First-principles data

crystal	case	method	remark	shift in adsorption energy vs. the clean surface (positive if weaker) [eV]
SiH<sub>2</sub>CH<sub>3</sub> adsorbed on Co/Si-terminated CoSi(100) precovered with 0.6 iPr-dad per nm²	1.56 nm² cell, iPr-dad: 1,4-diisopropyl-1,4-diazabutadiene	optB88-vdW//rev-vdW-DF2	the same calculation in rev-vdW-DF2 missed its lab check on clean surfaces; the clean surface's cell may differ in width	-0.17
CH<sub>2</sub>CH<sub>2</sub>I on CO-precovered Mo(110) (10.7 CO/nm²)	1.12 nm² surface supercell	r2SCAN+rVV10//rev-vdW-DF2	the same calculation in rev-vdW-DF2 missed its lab check on clean surfaces; an adsorbed state may be short-lived	1.08
HCHO adsorbed on Rh(111) precovered with 2.5 Me-amd per nm²	1.57 nm² cell, Me-amd: N,N'-dimethylacetamidinate	RPBE//rev-vdW-DF2	the same calculation in rev-vdW-DF2 missed its lab check on clean surfaces; the clean surface's cell may differ in width	0.13
atomic N adsorbed on Ru(0001) precovered with 0.6 cymene per nm²	1.59 nm² cell, cymene: p-cymene	rev-vdW-DF2	this method missed its lab check on clean surfaces; the clean surface's cell may differ in width	-0.05
Ir(acac)(CO)2 adsorbed on Ir(211) precovered with 2.2 Si per nm²	1.82 nm² cell, acac: acetylacetonate	RPBE//rev-vdW-DF2	the same calculation in rev-vdW-DF2 missed its lab check on clean surfaces; it binds differently on the clean surface	1.05
SiHI2 adsorbed on Si-terminated CoSi2(111) precovered with 3.4 (EtCp) per nm²	1.49 nm² cell	optB88-vdW//rev-vdW-DF2	the same calculation in rev-vdW-DF2 missed its lab check on clean surfaces; an adsorbed state may be short-lived; the layer has a lower arrangement that the search missed; the clean surface's cell may differ in width	0.70
atomic H adsorbed on Al-terminated RuAl(100) precovered with 2.5 acac per nm²	1.61 nm² cell, acac: acetylacetonate	rev-vdW-DF2	this method missed its lab check on clean surfaces; the clean surface's cell may differ in width	-0.09